- HgZnSe2 (space group Pmn21): PET-MAD-S 1.6 (machine-learned potential) Voigt–Reuss–Hill shear modulus 20.35 GPa, Young's modulus (Voigt–Reuss–Hill average) 54.05 GPa, Poisson's ratio from the Hill-averaged bulk and shear moduli 0.328, polycrystalline P-wave velocity 3.425 km s⁻¹, transverse sound velocity v_t of the polycrystalline aggregate 1.732 km s⁻¹, Debye temperature (elastic) 195.3 K
- ordered In₀.₂₅Al₀.₇₅As₀.₁₂₅P₀.₁₂₅Sb₀.₇₅ (space group Cm): SevenNet-0 (machine-learned potential) Voigt–Reuss–Hill shear modulus 17.00 GPa, Young's modulus (Voigt–Reuss–Hill average) 45.78 GPa, max. Γ phonon freq. (computed cell) 340.6 1/cm, mixing enthalpy with respect to Pm InAl₃AsSb₃ and Pm InAl₃PSb₃ 0.238 meV atom⁻¹, Poisson's ratio from the Hill-averaged bulk and shear moduli 0.346, H_V (empirical estimate) 2.567 GPa
- CoRhMgSi (space group F4̄3m): MACE-MPA-0 (machine-learned potential) Voigt–Reuss–Hill shear modulus 73.13 GPa, Young's modulus (Voigt–Reuss–Hill average) 192.7 GPa, elastic stiffness constant C11 277.3 GPa, elastic stiffness constant C12 125.5 GPa, elastic stiffness constant C44 71.35 GPa, Poisson's ratio from the Hill-averaged bulk and shear moduli 0.318
- CaRuSn (space group P4/nmm): PET-OMAD-S (machine-learned potential) Voigt–Reuss–Hill shear modulus 23.94 GPa, Young's modulus (Voigt–Reuss–Hill average) 63.07 GPa, elastic stiffness constant C11 125.3 GPa, elastic stiffness constant C12 39.28 GPa, elastic stiffness constant C13 30.69 GPa, elastic stiffness constant C33 80.10 GPa
- SbH4Br (space group P4/nmm): vdW-DF3-opt2 Voigt–Reuss–Hill shear modulus 10.66 GPa, Young's modulus (Voigt–Reuss–Hill average) 27.31 GPa, elastic stiffness constant C11 34.69 GPa, elastic stiffness constant C12 8.45 GPa, elastic stiffness constant C13 17.40 GPa, elastic stiffness constant C33 32.88 GPa
- Hg₂Cd₂BeS₅ (space group P1): SevenNet-0 (machine-learned potential) Voigt–Reuss–Hill shear modulus 18.54 GPa, Young's modulus (Voigt–Reuss–Hill average) 49.94 GPa, max. Γ phonon freq. (computed cell) 472.6 1/cm, mixing enthalpy with respect to I4̄ BeCd₄S₅ and I4̄ BeHg₄S₅ 6.197 meV atom⁻¹, Poisson's ratio from the Hill-averaged bulk and shear moduli 0.347, polycrystalline P-wave velocity 3.753 km s⁻¹
- ordered Mo₂.₅W₀.₅FeS₄ (space group P1): MACE-MPA-0 (machine-learned potential) Voigt–Reuss–Hill shear modulus 35.27 GPa, Young's modulus (Voigt–Reuss–Hill average) 91.92 GPa, max. Γ phonon freq. (computed cell) 366.5 1/cm, mixing enthalpy with respect to P1̄ Mo₃FeS₄ and P1̄ W₃FeS₄ -3.522 meV atom⁻¹, Poisson's ratio from the Hill-averaged bulk and shear moduli 0.303, polycrystalline P-wave velocity 4.478 km s⁻¹
- Ir₃RhCo₂Sr₃Ge₆ (space group F222): MACE-MPA-0 (machine-learned potential) Voigt–Reuss–Hill shear modulus 45.56 GPa, Young's modulus (Voigt–Reuss–Hill average) 114.0 GPa, max. Γ phonon freq. (computed cell) 224.0 1/cm, mixing enthalpy with respect to I4̄m2 SrRhIrGe₂ and I4̄m2 SrCoIrGe₂ -2.786 meV atom⁻¹, Poisson's ratio from the Hill-averaged bulk and shear moduli 0.251, polycrystalline P-wave velocity 3.983 km s⁻¹
- Zn₅Rh₆B (space group Immm): PET-OMat-S (machine-learned potential) Voigt–Reuss–Hill shear modulus 57.19 GPa, Young's modulus (Voigt–Reuss–Hill average) 154.8 GPa, Poisson's ratio from the Hill-averaged bulk and shear moduli 0.354, polycrystalline P-wave velocity 5.018 km s⁻¹, transverse sound velocity v_t of the polycrystalline aggregate 2.388 km s⁻¹, Debye temperature (elastic) 338.6 K
- CuAgSr₂O₄ (space group P4/mmm): GGA-PBEsol Voigt–Reuss–Hill shear modulus 60.86 GPa, Young's modulus (Voigt–Reuss–Hill average) 154.7 GPa, elastic stiffness constant C11 279.1 GPa, elastic stiffness constant C12 110.1 GPa, elastic stiffness constant C13 38.73 GPa, elastic stiffness constant C33 153.0 GPa
- ordered V₃Te₀.₅Se₀.₅ (space group Pm3̄): PET-OMat-S (machine-learned potential) Voigt–Reuss–Hill shear modulus 76.28 GPa, Young's modulus (Voigt–Reuss–Hill average) 196.3 GPa, max. Γ phonon freq. (computed cell) 280.4 1/cm, mixing enthalpy with respect to Pm3̄n V₃Te and Pm3̄n V₃Se 20.19 meV atom⁻¹, Poisson's ratio from the Hill-averaged bulk and shear moduli 0.287, polycrystalline P-wave velocity 5.805 km s⁻¹
- GaPdMg (space group I4mm): MACE-MPA-0 (machine-learned potential) Voigt–Reuss–Hill shear modulus 27.17 GPa, Young's modulus (Voigt–Reuss–Hill average) 72.72 GPa, elastic stiffness constant C11 93.56 GPa, elastic stiffness constant C12 79.54 GPa, elastic stiffness constant C13 64.02 GPa, elastic stiffness constant C33 81.86 GPa
- Al₂Ga₅N₇ (space group Imm2): GGA-PBEsol Voigt–Reuss–Hill shear modulus 109.0 GPa, Young's modulus (Voigt–Reuss–Hill average) 274.9 GPa, Poisson's ratio from the Hill-averaged bulk and shear moduli 0.261, H_V (empirical estimate) 16.46 GPa
- AlTiZrSc (space group P4/nmm): MACE-MPA-0 (machine-learned potential) Voigt–Reuss–Hill shear modulus 48.07 GPa, Young's modulus (Voigt–Reuss–Hill average) 123.6 GPa, elastic stiffness constant C11 139.3 GPa, elastic stiffness constant C12 97.85 GPa, elastic stiffness constant C13 70.53 GPa, elastic stiffness constant C33 119.9 GPa
- PdNi (space group C2/m): MEAM (force field) Voigt–Reuss–Hill shear modulus 61.66 GPa, Young's modulus (Voigt–Reuss–Hill average) 166.7 GPa, Poisson's ratio from the Hill-averaged bulk and shear moduli 0.352, polycrystalline P-wave velocity 5.074 km s⁻¹, transverse sound velocity v_t of the polycrystalline aggregate 2.425 km s⁻¹, Debye temperature (elastic) 344.7 K
- AlRu₆Ti₅ (space group Immm): PET-OMat-S (machine-learned potential) Voigt–Reuss–Hill shear modulus 102.3 GPa, Young's modulus (Voigt–Reuss–Hill average) 262.8 GPa, Poisson's ratio from the Hill-averaged bulk and shear moduli 0.284, polycrystalline P-wave velocity 6.369 km s⁻¹, transverse sound velocity v_t of the polycrystalline aggregate 3.498 km s⁻¹, Debye temperature (elastic) 476.7 K
- Al₆RhRuNb₄ (space group P3̄m1): PET-MAD-S 1.6 (machine-learned potential) Voigt–Reuss–Hill shear modulus 95.47 GPa, Young's modulus (Voigt–Reuss–Hill average) 241.0 GPa, max. Γ phonon freq. (computed cell) 526.9 1/cm, mixing enthalpy with respect to P63/mmc Nb₂RhAl₃ and P63/mmc Nb₂RuAl₃ -0.614 meV atom⁻¹, Poisson's ratio from the Hill-averaged bulk and shear moduli 0.262, polycrystalline P-wave velocity 6.674 km s⁻¹
- Ga₃CuHf₃ (space group C2/m): SevenNet-l3i5 (machine-learned potential) Voigt–Reuss–Hill shear modulus 35.01 GPa, Young's modulus (Voigt–Reuss–Hill average) 95.99 GPa, Poisson's ratio from the Hill-averaged bulk and shear moduli 0.371
- FeCoNi3 (space group I4mm): PET-OMat-S (machine-learned potential) Voigt–Reuss–Hill shear modulus 75.83 GPa, Young's modulus (Voigt–Reuss–Hill average) 199.2 GPa, elastic stiffness constant C11 328.6 GPa, elastic stiffness constant C12 67.60 GPa, elastic stiffness constant C13 139.2 GPa, elastic stiffness constant C33 254.9 GPa
- InPd₆YGd (space group P3m1): MACE-MPA-0 (machine-learned potential) Voigt–Reuss–Hill shear modulus 20.02 GPa, Young's modulus (Voigt–Reuss–Hill average) 56.28 GPa, max. Γ phonon freq. (computed cell) 241.2 1/cm, mixing enthalpy with respect to P3̄m1 Gd₂Pd₆In and P3̄m1 Y₂Pd₆In 0.876 meV atom⁻¹, Poisson's ratio from the Hill-averaged bulk and shear moduli 0.405, polycrystalline P-wave velocity 3.637 km s⁻¹
- Sn₃YLa₄ (space group I4/mcm): MACE-MPA-0 (machine-learned potential) Voigt–Reuss–Hill shear modulus 25.07 GPa, Young's modulus (Voigt–Reuss–Hill average) 63.29 GPa, elastic stiffness constant C11 94.12 GPa, elastic stiffness constant C12 34.15 GPa, elastic stiffness constant C13 20.59 GPa, elastic stiffness constant C33 68.53 GPa
- ordered Zr₀.₅Ti₀.₅V₂Ge₂ (space group P4/m): PET-OMat-S (machine-learned potential) Voigt–Reuss–Hill shear modulus 79.58 GPa, Young's modulus (Voigt–Reuss–Hill average) 202.1 GPa, max. Γ phonon freq. (computed cell) 314.0 1/cm, mixing enthalpy with respect to P4/mbm TiV₂Ge₂ and P4/mbm ZrV₂Ge₂ 6.309 meV atom⁻¹, Poisson's ratio from the Hill-averaged bulk and shear moduli 0.270, polycrystalline P-wave velocity 6.082 km s⁻¹
- NbBiO₄ (space group C2/c): MACE-MPA-0 (machine-learned potential) Voigt–Reuss–Hill shear modulus 46.30 GPa, Young's modulus (Voigt–Reuss–Hill average) 124.0 GPa, Poisson's ratio from the Hill-averaged bulk and shear moduli 0.339, polycrystalline P-wave velocity 5.053 km s⁻¹, transverse sound velocity v_t of the polycrystalline aggregate 2.492 km s⁻¹, Debye temperature (elastic) 349.1 K
- Pd6InSb (space group P-6m2): MACE-MPA-0 (machine-learned potential) Voigt–Reuss–Hill shear modulus 35.26 GPa, Young's modulus (Voigt–Reuss–Hill average) 97.38 GPa, elastic stiffness constant C11 189.2 GPa, elastic stiffness constant C12 111.4 GPa, elastic stiffness constant C13 101.9 GPa, elastic stiffness constant C33 216.2 GPa
- CsKAg2F6 (space group I422): SevenNet-l3i5 (machine-learned potential) (remark: doubtful) Voigt–Reuss–Hill shear modulus 16.04 GPa, Young's modulus (Voigt–Reuss–Hill average) 43.64 GPa, max. Γ phonon freq. (computed cell) 366.2 1/cm, Poisson's ratio from the Hill-averaged bulk and shear moduli 0.360, polycrystalline P-wave velocity 3.937 km s⁻¹, transverse sound velocity v_t of the polycrystalline aggregate 1.840 km s⁻¹
- AgPd₃Ti₂ (space group P4/mmm): EAM (force field) Voigt–Reuss–Hill shear modulus 33.58 GPa, Young's modulus (Voigt–Reuss–Hill average) 92.58 GPa, elastic stiffness constant C11 183.3 GPa, elastic stiffness constant C12 78.24 GPa, elastic stiffness constant C13 117.4 GPa, elastic stiffness constant C33 150.6 GPa
- Ta4TiVO12 (space group Cm): MACE-MPA-0 (machine-learned potential) Voigt–Reuss–Hill shear modulus 69.28 GPa, Young's modulus (Voigt–Reuss–Hill average) 184.8 GPa, max. Γ phonon freq. (computed cell) 685.6 1/cm, mixing enthalpy with respect to Cm Ta₂TiO₆ and Cm Ta₂VO₆ -4.023 meV atom⁻¹, Poisson's ratio from the Hill-averaged bulk and shear moduli 0.334, polycrystalline P-wave velocity 5.932 km s⁻¹
- ordered Cs₀.₅K₀.₅ZnSb₀.₅P₀.₅ (space group C2/m): PET-MAD-S 1.6 (machine-learned potential) Voigt–Reuss–Hill shear modulus 23.40 GPa, Young's modulus (Voigt–Reuss–Hill average) 56.60 GPa, max. Γ phonon freq. (computed cell) 320.2 1/cm, mixing enthalpy with respect to P3̄m1 CsKZn₂Sb₂ and P3̄m1 CsKZn₂P₂ 24.55 meV atom⁻¹, Poisson's ratio from the Hill-averaged bulk and shear moduli 0.210, polycrystalline P-wave velocity 3.872 km s⁻¹
- ordered Cs₀.₅K₁.₅LiSb (space group Pm): PET-MAD-S 1.6 (machine-learned potential) Voigt–Reuss–Hill shear modulus 7.40 GPa, Young's modulus (Voigt–Reuss–Hill average) 18.90 GPa, max. Γ phonon freq. (computed cell) 458.3 1/cm, mixing enthalpy with respect to Cmcm K₂LiSb and Cmcm Cs₂LiSb 6.991 meV atom⁻¹, Poisson's ratio from the Hill-averaged bulk and shear moduli 0.276, polycrystalline P-wave velocity 2.921 km s⁻¹
- Sr2Ag2ZrSe3S2 (space group C2/m): SevenNet-0+D3(BJ) (machine-learned potential) Voigt–Reuss–Hill shear modulus 20.47 GPa, Young's modulus (Voigt–Reuss–Hill average) 54.88 GPa, max. Γ phonon freq. (computed cell) 282.8 1/cm, mixing enthalpy with respect to C2/m Sr₂Ag₂ZrS₅ and C2/m Sr₂Ag₂ZrSe₅ -2.597 meV atom⁻¹, Poisson's ratio from the Hill-averaged bulk and shear moduli 0.341, polycrystalline P-wave velocity 3.919 km s⁻¹
- KLi2Sb (space group Pmmn): MACE-MPA-0 (machine-learned potential) Voigt–Reuss–Hill shear modulus 11.43 GPa, Young's modulus (Voigt–Reuss–Hill average) 28.29 GPa, max. Γ phonon freq. (computed cell) 378.8 1/cm, Poisson's ratio from the Hill-averaged bulk and shear moduli 0.238, polycrystalline P-wave velocity 3.568 km s⁻¹, transverse sound velocity v_t of the polycrystalline aggregate 2.093 km s⁻¹
- ordered Rb₀.₅K₀.₅Cl₂ (space group P1̄): PET-MAD-S 1.6 (machine-learned potential) Voigt–Reuss–Hill shear modulus 5.11 GPa, Young's modulus (Voigt–Reuss–Hill average) 13.54 GPa, max. Γ phonon freq. (computed cell) 394.2 1/cm, mixing enthalpy with respect to C2/m KCl₂ and C2/m RbCl₂ 5.455 meV atom⁻¹, Poisson's ratio from the Hill-averaged bulk and shear moduli 0.326, polycrystalline P-wave velocity 3.025 km s⁻¹